Computed values

crystal, symmetry, system, method, result
Ca2AlGeP, "P-1, no. 2", "In_Al, 1/6 substitution", DFT (PBEsol), calculated energy gap between occupied and unoccupied states 0.059 eV
Sc3Al3SiN5, "Cm, no. 8", middle dopant–dopant configuration, hybrid DFT (HSE06), calculated energy gap between occupied and unoccupied states 0.000 eV
GeSb4S7, "P-3m1, no. 164", "v_S (q = 0) (site 3 of 4), simulation box of 36 atoms", SOGGA11, calculated energy gap between occupied and unoccupied states 0.128 eV
KBa2BiO, P2/m, "S substituting for O, 1 in 6", DFT (PBEsol), calculated energy gap between occupied and unoccupied states 0.200 eV
Ca2RuAgO6, R3, "neutral Ca vacancy (site 2 of 2), 40-atom cell", DFT (r2SCAN), calculated energy gap between occupied and unoccupied states 0.000 eV
Al2B3P4As, "R3m, no. 160", "Ge_P (next to 3 B), 1/16 substitution", DFT (PBEsol), calculated energy gap between occupied and unoccupied states 0.000 eV
InGa6As7, R3, "neutral Cu interstitial, 28-atom cell", DFT (LDA), calculated energy gap between occupied and unoccupied states 0.000 eV
Ni2Mn3O8, C2/m, "Sb substituting for Ni, 1 in 8", hybrid DFT (HSE06), calculated energy gap between occupied and unoccupied states 1.142 eV; net μ_spin per cell 23 Bohr magnetons; maximum local spin moment 3.374 Bohr magnetons